{"formula": "Bi2Se2Te", "sg": "Immm", "case": "(010) surface, 8.7 Å film", "xc": "r2SCAN meta-GGA", "electron affinity [eV]": 4.93}
{"formula": "S5Sc6", "sg": "C2/m", "case": "(110) facet, 5.2 Å thick layer", "xc": "HISS", "work function [eV]": 2.89}